Compound & Symmetry & System & Method & Remark & Result \\
\hline
orthorhombic YPt$_2$Zn$_3$ & Cmmm, orthorhombic & - & PBEsol & - & volume per atom 16.7 Å³/atom \\
tetragonal Hf$_2$CuRh & P4/mmm, tetragonal & - & r²SCAN & - & ρ$_{calc}$ 12.81 g cm⁻³; mean nearest-neighbor separation 2.799 angstrom; unit-cell edge length a 3.227 angstrom; lattice parameter c 6.512 angstrom; mean distance between the copper site and the 8 closest atoms 2.794 angstrom \\
tetragonal CaB$_2$C$_2$ & I4/mcm, tetragonal & - & PBEsol+D3 & - & volume per atom 10.2 Å³/atom \\
rhombohedral ScTaP$_2$ & R$\bar{3}$m, rhombohedral & - & WC & - & density of electronic states g(E) within roughly 0.2 eV on either side of the Fermi level 0.373 states/eV per atom; avg. Fermi velocity v$_F$ 5.175 10⁵ m/s \\
cubic Gd$_3$GaO & Pm$\bar{3}$m, cubic & uniaxial [001] strain of -1.2% & MACE-MPA-0 (machine-learned potential) & not the ground state; without LO-TO splitting & highest Γ-point phonon frequency 363 cm-1 \\
tetragonal TiAg$_2$Sb & P4/mmm, tetragonal & - & LDA & - & volume per atom 17.5 Å³/atom \\
tetragonal ZrNi$_2$B$_2$ & I4/mmm, tetragonal & - & rVV10 & - & volume per atom 10.6 Å³/atom \\
tetragonal CdZnSnSe$_4$ & I$\bar{4}$, tetragonal & (001)-plane biaxial strain: +2% & r²SCAN & doubtful & average ε$_∞$ 6.944; isotropically averaged refractive index n(λ → ∞) 2.635 \\
K3VO4 & Imm2 & - & LDA & - & E$_f$ -2.35 eV per atom \\
orthorhombic CaCuGa$_3$ & F222, orthorhombic & - & PBEsol & - & density of electronic states g(E) within roughly 0.4 eV on either side of the Fermi level 0.341 states/eV per atom; Γ-point frequency of the computational cell's topmost phonon branch 253.3 cm-1 \\
rhombohedral ordered In$_{0.4}$Al$_{0.6}$P$_{0.4}$Sb$_{0.6}$ & R3m, rhombohedral & - & PET-OMat-S (machine-learned potential) & - & E$_f$ -0.18 eV per atom \\
orthorhombic LiTlCl$_2$ & Cmcm, orthorhombic & (010)-plane biaxial strain: -1.5% & r²SCAN & - & volume per atom 25.3 Å³/atom \\
trigonal CsNaCrCl$_6$ & P312, trigonal & fixed CsNaMoCl$_6$ cell & SevenNet-0 (machine-learned potential) & doubtful: it relaxed to a cell whose proportions differ from the given one's by over 8% & frequency of the lowest Γ-point optical mode (negative values denote imaginary frequencies) -29.33 cm-1 \\
tetragonal Au$_4$Si & I$\bar{4}$2m, tetragonal & - & LDA & - & density of electronic states g(E) within roughly 0.4 eV on either side of the Fermi level 0.149 states/eV per atom \\
KCa2InBr6 & R3 & on the lattice of KSr2InBr6 & PBEsol & without LO-TO splitting & highest Γ-point phonon frequency 177 cm-1 \\
trigonal Ir$_2$Cd$_3$ & P$\bar{3}$m1, trigonal & - & PET-OMat-S (machine-learned potential) & - & c$_{11}$ 146.3 GPa; c$_{12}$ 125.3 GPa; c$_{13}$ 62.91 GPa; c$_{33}$ 250.6 GPa; c$_{44}$ 19.36 GPa \\